We ran DD-PBE0 on HSE06 geometries on the Ir_i defect in low quartz (silicon(IV) oxide) (charge +2, spin 1/2, about C1 symmetry, nucleus: O with 2 Si at 1.63 to 1.66 Å and 1 Ir at 2.47 Å, 2.47 Å from the atom with the most spin) and found that its isotropic ¹⁷O hyperfine coupling a is -66.8 MHz, its axial ¹⁷O hyperfine coupling b (A∥ = a + 2b) is -9.52 MHz and its net spin on the atom (in its Voronoi cell) is 0.064 electrons.
We ran hybrid DFT (HSE06) on the (Fe_Ga + In_Ga) complex in β-gallium sesquioxide (C2/m) (charge 0, spin 5/2, on the Ga site with 6 O at a mean 2.00 Å and the Ga site with 6 O at a mean 2.00 Å, about C1 symmetry, nucleus: O with 1 Ga at 1.82 Å, 1 Fe at 1.94 Å and 1 In at 2.10 Å, 1.94 Å from the atom with the most spin) and found that its isotropic ¹⁷O hyperfine coupling a is -14.1 MHz, its axial ¹⁷O hyperfine coupling b (A∥ = a + 2b) is -2.33 MHz, its quadrupole coupling eQVzz/h of ¹⁷O is 3.90 MHz, its field-gradient asymmetry η is 0.75, its net spin on the atom (in its Voronoi cell) is 0.140 electrons and its net s spin on the atom (in its PAW sphere) is 0.009 electrons.
When Cr on Al's site in alpha-Al2O3 (R-3c) (charge +1, spin 1, about C1 symmetry, nucleus: O with 1 Cr at 1.87 Å and 3 Al at 1.88 to 2.01 Å, 1.87 Å from the atom with the most spin) is calculated with DD-PBE0 on HSE06 geometries, the isotropic ¹⁷O hyperfine coupling a is 2.47 MHz, the axial ¹⁷O hyperfine coupling b (A∥ = a + 2b) is 2.53 MHz, the quadrupole coupling eQVzz/h of ¹⁷O is -3.01 MHz and the net spin on the atom (in its Voronoi cell) is 0.018 electrons.
We ran r2SCAN on HSE06 geometries on the (B_Mg + Ti_Mg) complex in magnesium monoxide (charge +2, spin 1/2, about C1 symmetry, nucleus: O with 1 Ti at 2.09 Å and 5 Mg at 2.11 to 2.12 Å, 2.09 Å from the atom with the most spin) (remark: in a test radical the isotropic part was over 25% off the all-electron value) and found that its isotropic ¹⁷O hyperfine coupling a is -2.63 MHz and its axial ¹⁷O hyperfine coupling b (A∥ = a + 2b) is -4.10 MHz.
When the (Ge_Zr + Ti_Zr) complex in monoclinic zirconium(IV) oxide (charge +1, spin 1/2, about C1 symmetry, nucleus: O with 1 Ti at 1.91 Å and 2 Zr at 2.11 to 2.14 Å, 2.57 Å from the atom with the most spin) is calculated with r2SCAN on HSE06 geometries (remark: a lower, rearranged state exists; in a test radical the isotropic part was over 25% off the all-electron value), the isotropic ¹⁷O hyperfine coupling a is -4.84 MHz and the axial ¹⁷O hyperfine coupling b (A∥ = a + 2b) is -3.80 MHz.
When Lu on Hf's site next to Ta on Hf's site in monoclinic HfO2 (P21/c) (charge -1, spin 1/2, about C1 symmetry, nucleus: O with 3 Hf at 2.11 to 2.27 Å and 1 Ta at 2.20 Å, 2.2 Å from the atom with the most spin) is calculated with DD-PBE0 on HSE06 geometries, the isotropic ¹⁷O hyperfine coupling a is 0.40 MHz, the axial ¹⁷O hyperfine coupling b (A∥ = a + 2b) is -3.96 MHz and the net spin on the atom (in its Voronoi cell) is 0.040 electrons.
When the (Al_Ge + F_O) complex in alpha-quartz germanium(IV) oxide (P3121) (charge +1, spin 1/2, about C1 symmetry, nucleus: O with 1 Al at 1.82 Å and 1 Ge at 1.84 Å, with the most spin) is calculated with hybrid DFT (HSE06) (remark: HSE06, which gave the structure, may spread the hole too far), the isotropic ¹⁷O hyperfine coupling a is -50.1 MHz, the axial ¹⁷O hyperfine coupling b (A∥ = a + 2b) is -122 MHz, the quadrupole coupling eQVzz/h of ¹⁷O is -12.5 MHz, the field-gradient asymmetry η is 0.77, the net spin on the atom (in its Voronoi cell) is 0.815 electrons and the net s spin on the atom (in its PAW sphere) is 0.012 electrons.
When the Rh_Ti defect in rutile (titanium(IV) oxide) (charge 0, spin 1/2, about C2h symmetry, nucleus: O with 3 Ti at 1.94 to 1.98 Å, 4.08 Å from the atom with the most spin, mean of 4 alike, the higher in isotropic coupling's size of 2 such) is calculated with PBEsol on HSE06 geometries, the isotropic ¹⁷O hyperfine coupling a is -0.48 MHz, the axial ¹⁷O hyperfine coupling b (A∥ = a + 2b) is -0.97 MHz, the quadrupole coupling eQVzz/h of ¹⁷O is 1.02 MHz and the net spin on the atom (in its Voronoi cell) is 0.006 electrons.
We ran r2SCAN on HSE06 geometries on the (Ge_Y + N_O) complex in cubic yttrium sesquioxide (charge -1, spin 1/2, on the Y site with 6 O at a mean 2.28 Å, about C1 symmetry, nucleus: O with 1 Ge at 1.91 Å and 3 Y at 2.32 to 2.40 Å, 1.91 Å from the atom with the most spin) (remark: this charge is never the stable one; in a test radical the isotropic part was over 25% off the all-electron value) and found that its isotropic ¹⁷O hyperfine coupling a is -60.7 MHz and its axial ¹⁷O hyperfine coupling b (A∥ = a + 2b) is -12.6 MHz.
When N on O's site next to Zn on In's site in bixbyite In2O3 (Ia-3) (charge -1, spin 1/2, on the In site with 6 O at a mean 2.19 Å, about C1 symmetry, nucleus: O with 1 Zn at 2.07 Å and 3 In at 2.18 to 2.24 Å, 2.92 Å from the atom with the most spin) is calculated with hybrid DFT (HSE06), the isotropic ¹⁷O hyperfine coupling a is -9.79 MHz, the axial ¹⁷O hyperfine coupling b (A∥ = a + 2b) is -4.80 MHz, the quadrupole coupling eQVzz/h of ¹⁷O is 1.74 MHz, the field-gradient asymmetry η is 0.29, the net spin on the atom (in its Voronoi cell) is 0.025 electrons and the net s spin on the atom (in its PAW sphere) is 0.001 electrons.